Calculated properties

clean TiN(100) surface, ordered monolayer of the alkyne C6H10 (R-C≡CH → RCC* + ½ H2, R = butyl), 3.74 molecules per nm², 1 per cell by rev-vdW-DF2 (remark: this kind of calculation missed its lab check; such changes were mostly too negative) -> change in work function on coating 0.44 eV
reaction Ru(tmm)(CO)3* + O* → Ru(tmm)(CO)2* + CO2* on Ru(0001) precovered with 5.0 O per nm², 1.59 nm² cell, tmm: trimethylenemethane by rev-vdW-DF2 -> Ru-C distance in the transition state (breaking bond) 2.62 Å, C-O distance in the transition state (forming bond) 1.75 Å, magnitude of the transition state's imaginary frequency (rigid slab) 414 cm-1, net Bader charge on the adsorbate in the transition state -1.16 e, zero-point correction to the forward barrier -0.01 eV
Si–C bond cleavage by aqueous HF2⁻ in the low-k organosilicate cluster model Si(OH)2F-CH3, 3 further explicit waters, etchant at 1 mol/L, direct path with no adduct by ωB97M-V/C-PCM//B3LYP-D4 (remark: this method missed its lab check) -> Gibbs energy of the reactant complex relative to the separated reactants (25 °C) 8.4 kJ/mol, Gibbs energy of the transition state relative to the separated reactants (Si-F forms, Si-C breaks and H transfer, 25 °C) 149.3 kJ/mol, Gibbs energy of the product complex relative to the separated reactants (25 °C) -100.8 kJ/mol
gaseous B(CO), name: carbonylboron by PBE0-D3(BJ)//ωB97X-D3(BJ) (remark: not checked against measurements) -> vertical ionization energy 9.99 eV, adiabatic ionization energy 9.23 eV, vertical electron affinity 1.50 eV, adiabatic electron affinity 1.63 eV, anion vertical detachment energy 1.71 eV
ZrB2 (space group #191), AlB2-type structure, in shear on (11-22) along [11-2-3], other stresses relaxed by DFT-r2SCAN -> strain energy (at 1.4% shear strain) 1.2 meV/atom, strain energy (at 3.5% shear strain) 7.4 meV/atom, strain energy (at 7% shear strain) 29.3 meV/atom, strain energy (at 10.5% shear strain) 65.0 meV/atom, strain energy (at 14% shear strain) 113.6 meV/atom, strain energy (at 17.5% shear strain) 175.1 meV/atom
gaseous IrS, name: iridium monosulfide by B2GP-PLYP-D3(BJ)//ωB97X-D3(BJ) (remark: the doublet is spin-contaminated, so the true gap may differ much) -> electronic energy of the doublet relative to the quartet 0.48 eV
dissociative ionization of gaseous SnCl(OH) by electron impact to give SnCl + OH⁺ + 2 e⁻ by B2GP-PLYP-D3(BJ)//ωB97X-D3(BJ) (remark: not checked against measurements) -> thermochemical threshold energy at 0 K 16.93 eV
adsorbed NH2 on bare Ti(0001), coverage 0.84 per nm², intact by RPBE (remark: the same calculation in r2SCAN+rVV10 missed its lab check; the slab's magnetism is unchecked; at best metastable, as a reacted form is lower in r2SCAN+rVV10) -> adsorption energy (negative if bound) -3.67 eV
amorphous SiC:H dielectric whose H atomic fraction is 42% (represented by Si40C44H60), reaction Si-CH3 + H2O → Si-OH + CH4 of one molecule with one Si-CH3 bond, at one 1.88 Å bond picked for a low transition state, with the attacked Si bonded to 2 C and 2 Si, and the leaving C to 3 H and 1 Si at angles of 108°, 109° and 114° to the bond by r2SCAN on r2SCAN+rVV10 geometries (remark: the same calculation in r2SCAN+rVV10 missed its lab check on reaction energies; the glass is a bond-switching model) -> reaction energy (from the free gas and the empty glass, with the by-product removed to the gas, negative if favourable) -1.37 eV
Si-N bond-breaking reaction in wet etching of silicon nitride by aqueous HF plus H3O⁺ (cluster model Si(OH)3-NHSiF3), 3 further explicit waters, etchant at 1 mol/L, its parts already together, an alternative to the lowest path found, associative path by r2SCAN-D4/SMD//B3LYP-D4 (remark: this method missed its lab check; ωB97M-V's Si-N barriers are far below those from measured etch rates) -> Gibbs energy barrier at 25 °C (largest rise from the reactants or any minimum reached first) 53.8 kJ/mol
TaC (space group #225), mode I cleavage on (100) by DFT-r2SCAN (remark: this method missed its lab check; leaves out plastic flow and lattice trapping) -> Griffith mode-I fracture toughness (lowest over the crack front's directions) 1.45 MPa m^0.5, Griffith mode-I fracture toughness (highest over the crack front's directions) 1.46 MPa m^0.5
a-SiO2 with OH coverage of 4.1 nm⁻², Ti atom (bonded to 4 O, and to O of the surface) of intact adsorbed Ti(OMe)4, coverage 0.69 per nm² by PBEsol ΔSCF on r2SCAN+rVV10 geometries (remark: its lab check passed, but had no case like this; one small patch, and a learned potential made the glass; the surface is metastable, as it has a lower form; its calibration, in a metal, may not carry over; less sure for a transition metal in a compound) -> core-level Ti 2p3/2 binding energy (from the vacuum level of the adsorbate-free surface, calibrated to one measured line) 462.90 eV
Mo5Si3 (space group I4/mcm), Si on Mo's site, the 16k Mo site by r2SCAN + defect scattering theory (remark: not checked against measurements) -> residual resistivity in the dilute limit (averaged over directions) 40.4 μΩ cm per at.%, residual resistivity in the dilute limit (along a) 39.8 μΩ cm per at.%, residual resistivity in the dilute limit (along c) 41.8 μΩ cm per at.%
RhSi thermal ALD with sequential Rh(CH2CHCH2)3, SiHCl3 and H2 pulses on Si-terminated RhSi(011) (MnP-type cell with b < a < c), doses: 10 Pa for 2 s then 100 Pa for 10 s then 100 Pa for 10 s, with 5 s purges by a mean-field microkinetic model on r2SCAN+rVV10//rev-vdW-DF2 (worse than guessing on published processes) (remark: this model missed its lab check; growth from the precursor alone may be false; the precursor already loosens a ligand as it lands; the model has no sink for the precursor's carbon, so any that stays limits growth; no sign that the precursor is stable; a dose's limit may be the assumed depth at some temperatures) -> highest temperature of the ALD window (scanned from 50 to 400 °C) 350 °C
In-Ga-Zn oxide (amorphous, 10:1:1 metal atomic ratio), O atom (bonded to 2 In and 1 Ga; 3.95 Å from the defect) at interstitial H (charge -1; as H on metal; nearest metals In at 1.7 Å, In at 2.2 Å, Zn at 2.3 Å, Zn at 3.4 Å and In at 3.5 Å) by DFT-r2SCAN (remark: not checked against measurements; a learned potential made the glass; usually not the lowest form at this charge; includes a lasting rearrangement of the glass; without the cell's charged background, about 0.2 eV higher per unit of positive charge; with the core hole its sign may differ) -> initial-state O 1s binding-energy shift (relative to its element's mean in the defect-free film) 0.11 eV, initial-state O 1s binding-energy shift (relative to the same atom without the defect) 0.00 eV
reaction Al(hfac)(CH3)* → Al(hfac)* + CH3* on Cu(111), hfac: hexafluoroacetylacetonate by r2SCAN+rVV10//rev-vdW-DF2 (remark: the same calculation in rev-vdW-DF2 missed its lab check) -> activation barrier from the adsorbed reactant 0.94 eV
GaAs, platinum-on-gallium substitution, net spin 1 μB at charge 0 and 0 μB at charge -1 by DFT-HSE06 (remark: the spin is unsure; a lower electronic state was found; such barriers missed their lab check, and real ones can be far lower) -> classical capture barrier from the configuration-coordinate curves (electron capture at charge 0) 1.20 eV, Marcus capture barrier (electron capture at charge 0) 0.34 eV, Marcus capture barrier (hole capture at charge -1) 0.40 eV
gas-phase abstraction Ni(tmeda)Cl2 + CH3 → Ni(tmeda)Cl + CH3Cl, tmeda: tetramethylethylenediamine by transition-state theory with Eckart tunneling on PW6B95-D3(BJ)//ωB97X-D3(BJ) (remark: not checked against measurements; spin-contaminated; a far lower saddle may exist) -> log10 of the rate constant in cm³ molecule⁻¹ s⁻¹ (100 °C, high-pressure limit) -21.6, log10 of the rate constant in cm³ molecule⁻¹ s⁻¹ (200 °C, high-pressure limit) -20.0, log10 of the rate constant in cm³ molecule⁻¹ s⁻¹ (300 °C, high-pressure limit) -18.9, log10 of the rate constant in cm³ molecule⁻¹ s⁻¹ (400 °C, high-pressure limit) -18.1
an isolated pair of neutral Cr and In atoms, lowest electronic state found, spin-unrestricted by scalar-relativistic r2SCAN (remark: spin-contaminated, so the true ground state's may differ) -> net number of unpaired spins (0.25 Å apart) 1, net number of unpaired spins (1.3 Å apart) 3, net number of unpaired spins (1.4 Å apart) 3, net number of unpaired spins (1.5 Å apart) 3, net number of unpaired spins (1.6 Å apart) 5, net number of unpaired spins (1.8 Å apart) 5
gas-phase DEA channel P(SH)3 + e⁻ → P(SH)2 + SH⁻ by B2GP-PLYP-D3(BJ)//ωB97X-D3(BJ) (remark: not checked against measurements) -> thermochemical threshold energy at 0 K 0.35 eV
diamond cubic Si (space group Fd-3m), interstitial Au, net spin 0 μB at charge +1 and 1 μB at charge 0 by DD-r2SCAN (remark: one charge is never the lowest (negative U); from an extrapolated curve; such values missed their lab check) -> relaxation energy (charge 0, from the geometry of charge +1) 0.14 eV
tetragonal (P42/nmc) Hf0.5Zr0.5O2 with V on 12.5% of the cation sites and compensating vacancies on 3.12% of the cation sites, stress-free, one quasi-random Zr14Hf13V4O64 cell by DFT-PBEsol (remark: not checked against measurements; the tetragonal cell is distorted, and is tetragonal only on average) -> mean optical permittivity 5.56
the gas-phase reaction HfI4 + Si(OH)(NH2)3 → Hf(OSi(NH2)3)I3 + HI, second reactant: a molecular model of a silanol on nitride; surface modeled: silicon nitride by ωB97M-V//ωB97X-D3(BJ) (remark: not checked against measurements; another of the model's groups binds in the highest saddle, which may lie too low) -> activation enthalpy at 298 K (from separated reactants, singlet path) -53.0 kJ/mol
H2O2-mediated Si–O bond scission in the SiO2 model cluster Si(OH)2F-OSi(OH)3 in water without cleavage of the etchant's O–O bond, 3 further explicit waters, etchant at 1 mol/L, associative path by ωB97M-V/C-PCM//B3LYP-D4 (remark: this method missed its lab check) -> Gibbs energy barrier at 25 °C (largest rise from the reactants or any minimum reached first) 73.6 kJ/mol, log10 of the Eyring rate per bond in s⁻¹ (25 °C, 1 mol/L of etchant) -0.1
unmodified HfO2(-111) in the monoclinic phase, ordered monolayer of the thiol C18H38S (R-SH → RS* + H*, R = octadecyl, H* on a surface anion) by rev-vdW-DF2 (remark: this kind of calculation missed its lab check; at one density or more, protons moved, so the layer isn't quite the equation's product) -> packing density with the lowest energy per molecule (out of 2.29 and 4.58) 2.29 molecules/nm²
monoclinic (P21/c) HfO2 with La on 6.25% of the cation sites, Si on 3.12% of the cation sites and compensating vacancies on 1.56% of the O sites, stress-free, one quasi-random Hf29La2SiO63 cell by DFT (LDA) -> mean static permittivity (at fixed strain) 18.1, lowest principal static permittivity (at fixed strain) 15.1, middle principal static permittivity (at fixed strain) 18.6, highest principal static permittivity (at fixed strain) 20.6
TiBe (space group #221), r2SCAN structure by PBEsol + Boltzmann transport with a constant relaxation time (remark: the same calculation in r2SCAN missed its lab check on Hall coefficients for a constant mean free path) -> ordinary weak-field Hall coefficient at 295 K (negative if electron-like) 5.33 ×10⁻¹⁰ m³/C
5-atom tungsten cluster supported on bare β-Mo2N(001), unreacted with the surface by DFT-PBEsol (remark: the same calculation in r2SCAN+rVV10 missed its lab check; rests on an intact structure that is metastable against reacting with the surface) -> energy of the heaped or upright form less the flat-lying form -0.10 eV
H/Ge(110) at a coverage of one H on every top-layer Ge atom, etch step (*Ge)(*GeH)2GeH + H2O(g) → (*Ge)(*GeH)GeH(OH) + *GeH2 (H2O breaking the Ge-Ge chain bond), 1.36 nm² cell by r2SCAN+rVV10 (remark: not checked against measurements) -> adsorption energy before reaction (negative if bound) -0.15 eV, reaction energy (from the separated reactants to the product) 0.94 eV
initially bare NiSi(010), in the setting Pnma, whose b is the shortest axis, after adsorbing 0.9 I per nm², 1.13 nm² cell by r2SCAN+rVV10 (remark: the starting surface has a lower form) -> mean Bader charge (added I bonded to 1 Si) -0.53 e, mean I-Si bond length (added I bonded to 1 Si) 2.508 Å
the gas-phase dissociation SH(OEt) → S(OEt) + H by B2GP-PLYP-D3(BJ)//ωB97X-D3(BJ) (remark: not checked against measurements) -> bond dissociation energy at 0 K 3.14 eV
S_Mo substitutional impurity in unsupported Janus monolayer MoSSe with 2H structure by r2SCAN+rVV10 + spin-orbit coupling (remark: such values missed their lab check) -> transition level above valence band (+1/0) -0.01 eV, transition level below conduction band (+1/0) 1.61 eV, transition level relative to the vacuum level (+1/0) -5.83 eV, transition level above valence band (0/-1) 1.19 eV, transition level below conduction band (0/-1) 0.41 eV, transition level relative to the vacuum level (0/-1) -4.63 eV